Formula	Symmetry	Theory	Small-sphere absorption in water over the 400–700 nm range [μm²/μm³]	Small-sphere absorption in water over the 700–1350 nm range [μm²/μm³]
Nb12Rh3Ir	Pmmm	DFT-r2SCAN	9.2	2.7
NiAsTe	Pmn21, No. 31	DFT-r2SCAN	12	5.2
Sr3Si5	P-62m	DFT-r2SCAN	10	6.9
Hf4Zn3In	Pmmm, No. 47	DFT-r2SCAN	17	6.0
Zr2Pd9Zn	P4/mmm, No. 123	DFT-r2SCAN	9.4	2.9
ErNiC2	Amm2, No. 38	DFT-r2SCAN	16	7.4
Cu2Au2Zn	C2/m	DFT-r2SCAN	29	1.1
SrNiPtGa2	P4/nmm, No. 129	DFT-r2SCAN	26	4.9
SnSbTe4	C2/m, No. 12	r²SCAN+rVV10	14	3.4
AlB2-type ZrB2	-	DFT-r2SCAN	14	4.7
Ca2Ag3Ga2	C2/m, No. 12	DFT-r2SCAN	25	4.1
CaMgAg4	P6/mmm	DFT-r2SCAN	44	2.3
Sc2AsS	P63/mmc, No. 194	DFT-r2SCAN	14	14
V4WMo	F-43m	DFT-r2SCAN	9.1	3.1
Ba2Ag15Sn2	R-3m, No. 166	DFT-r2SCAN	30	3.3
ordered Hg0.5Cd0.5Se	R3m, No. 160	r²SCAN+rVV10	7.7	2.7
Li4Cd2Sn	R-3m	DFT-r2SCAN	19	7.3
Sc2Pt2InGa3	Cm	DFT-r2SCAN	15	5.4
LaIr2Si4	Pnma	DFT-r2SCAN	9.1	6.0
Ba4LaZr3O12	Im-3m	DFT-r2SCAN	0.67	4.5
YAl6	P4/nbm	DFT-r2SCAN	7.4	3.0
Sr2Zn3Ga	Cm, No. 8	DFT-r2SCAN	21	5.2
YPd9Ag2	P4/mmm, No. 123	DFT-r2SCAN	18	4.8
LaInBi2	P4/mmm, No. 123	r²SCAN+rVV10	17	5.2
CuZnAl2	R-3m, No. 166	DFT-r2SCAN	8.1	1.9
Sr2Ag2Ga	C2/m, No. 12	DFT-r2SCAN	31	6.3
CoPdZn2	P4/mmm, No. 123	DFT-r2SCAN	22	6.2
CuIn5	P4/mmm	DFT-r2SCAN	4.3	1.2
Mn9Co7	Pm-3m, No. 221	DFT-r2SCAN	10	5.5
Ti3C2S	P63/mmc, No. 194	DFT-r2SCAN	15	6.1
Ru2NbIn	P4/mmm, No. 123	DFT-r2SCAN	7.5	2.3
Ca2NiCu3Ge4	P-4m2, No. 115	DFT-r2SCAN	27	4.5